Task: estimate the DFT (r2SCAN) result for Co3Ga [P63/mmc].
Answer: formation energy from the elements -0.01 eV per atom

Q: What does DFT (r2SCAN) give for orthorhombic Cu2SSnTe2 [Cmc21]?
A: The formation energy from the elements is -0.21 eV per atom.